DFT results

[DFT (LDA)] CaCo₂Si₂, (100) film, about 10 Å thick: electron work function = 4.3 eV
[r2SCAN+rVV10] H4NI (P4/nmm), S substituting for I, 1 in 8: net spin magnetic moment per cell = 1 μB, largest on-site spin moment = 0.506 μB
[HSE12s] Hf₂Pt₂Se₃Te₅ (Cm), Te-site Sb (site 4 of 5), 20% Sb: density of states within about 0.4 eV of the Fermi energy = 0.186 states/eV per atom
[EV93] Ti6NiAl2 (P-62m), neutral Ti vacancy (13-fold site), 27-atom cell: density of states within about 0.4 eV of the Fermi energy = 1.033 states/eV per atom
[MACE-MPA-0+D3(BJ) (machine-learned potential)] Ga₅N₂PAs₂ (Cm), neutral missing N atom (site 1 of 2), 30-atom cell, from the pure elements: ΔEf = 1.1 eV
[DFT-HSE06] Y8CoIr3Pd2 (Pm): density of states within about 0.4 eV of the Fermi energy = 0.430 states/eV per atom, mixing energy relative to Y₄Ir₂Pd and Y₄Co₂Pd in the R3̄m structure = 1.469 meV/atom
[HISS] Y₂Al₃Si₂(100) surface (C2/m), 19.8 Å film (remark: doubtful: it includes the strain energy of another functional's geometry): surface energy σ = 1.4 J/m^2
[optPBE-vdW] CsKPt₂O₄ (Amm2) (remark: doubtful: it includes the strain energy of another functional's geometry): formation enthalpy = -1.1 eV/atom
[DFT-r2SCAN] scandium aluminate, (010) film, about 8 Å thick (on the ordered crystal's own axes), with In for the outermost Sc: ionization potential = 5.8 eV
[DFT-r2SCAN] CaPdAgSi₂(100) surface (I4̄m2), 4.2 Å film: mean distance to the closest neighbouring atom = 2.487 Å, distance between the top and bottom atomic planes of the slab = 3.384 Å, shortest interatomic contact = 2.315 Å
[r2SCAN+SOC] Zr₃Sn(001) surface (Cmcm), 10.3 Å film (remark: doubtful: it includes the strain energy of another functional's geometry): surface energy σ = 1.6 J/m^2
[r2SCAN-L] Ru₄Ni₃PtAl₈ (I4/mmm) (remark: doubtful: it includes the strain energy of another functional's geometry): formation enthalpy = -0.8 eV/atom
[DFT-HSE06] Ba₂CuZn (P6₃/mmc) (remark: doubtful: it includes the strain energy of another functional's geometry): formation enthalpy = -0.1 eV/atom
[DFT-PBEsol] TiCu5 (F-43m) (remark: doubtful: the average over energy may be far from the value at the Fermi level itself, and can even change the other way): density of states within about 0.4 eV of the Fermi energy = 0.598 states/eV per atom
[PET-OMat-S (machine-learned potential)] Ti₂Co₂Pd (P4/mbm): atomic volume = 14 Å³ per atom
[DFT-r2SCAN] CaMgPt₂Al(100) surface (I4̄m2), 12.3 Å film: surface energy σ = 1.1 J/m^2
[DFT-PBEsol] MgPt₅Al₂ (I4/mmm): bulk modulus = 201 GPa
[DFT-HSE06] chalcopyrite copper gallium telluride (I4̄2d), Cu-site Co, 1 in 8 (remark: doubtful): calculated largest energy gap near the Fermi level = 0.816 eV; vs expt.: undoped CuGaTe2 (chalcopyrite, I-42d): band gap 1.2 eV (300 K)
[SevenNet-l3i5 (machine-learned potential)] CeRu₄Sn₆(001) surface (I4̄2m), 4.9 Å film: surface energy σ = 1.0 J/m^2
[DFT-r2SCAN] silver ditungstate (P1̄), Ag-site Pb (site 1 of 2), 1 in 8: lattice parameter a = 6.005 Å, lattice parameter b = 7.077 Å, lattice constant c = 7.768 Å, ⟨d⟩ from the doped site to its 3 NNs = 2.395 Å, atomic volume change ΔΩ/Ω0 = 0.988 %
[DFT-r2SCAN] CaAu₂GaAl(100) surface (I4̄m2), 4.1 Å film: electron work function = 3.9 eV
[r2SCAN+SOC] Au₈Ag₃Ga₂ (Cmmm), neutral Ag-on-Au antisite (9-fold site), 26-atom cell, from the pure elements: ΔEf = 0.2 eV
[HSE03] WAlO₄(110) surface (C2/m), 4.8 Å film (remark: doubtful: it includes the strain energy of another functional's geometry): surface energy σ = 1.4 J/m^2
[PBEsol+DMFT] B2 RhGa(110) surface (Pm3̄m), 6.4 Å film: largest paramagnetic-state d-shell local moment at long times = 0.058 μB, maximum equal-time d-shell moment = 1.176 μB, quasiparticle mass renormalisation = 1.087
[DFT-r2SCAN] TaNbW₂ (P4/mmm), Nb-site Cr, 1 in 8: lattice parameter a = 3.213 Å, lattice constant c = 6.436 Å, ⟨d⟩ from the doped site to its 8 NNs = 2.731 Å, atomic volume change ΔΩ/Ω0 = -1.099 %
[DFT-PBEsol] Nb₂₄Te₇Br (R3), close pair (remark: doubtful): pair interaction energy E_int (negative values indicate attraction) = 0.005 eV
[DFT-PBEsol] LaRhPF (P4/nmm), neutral missing F atom, 32-atom cell, from the pure elements: ΔEf = 5.6 eV
[DFT-PBEsol] IrNi₂Sb₆(101̄1) surface (P3̄1m), 11.3 Å film: density of states within about 0.2 eV of the Fermi energy = 0.462 states/eV per atom
[DFT (LDA)] WAs2 (C2/m), (010) surface, 6.6 Å film (remark: doubtful: it includes the strain energy of another functional's geometry): surface energy σ = 1.8 J/m^2
[MS-PBEl] TiMoC (R3m), (11-20) surface, 7.5 Å film (remark: doubtful: it includes the strain energy of another functional's geometry): surface energy σ = 3.1 J/m^2
[DFT-PBEsol] LaCuO₃ (R3̄c), La-site Lu, 1 in 8: substitution energy = 0.7 eV
[SevenNet-l3i5+D3(BJ) (machine-learned potential)] Sn₃S₄Se₂ (C2/m), sheet, 1 layer: formation enthalpy = -0.4 eV/atom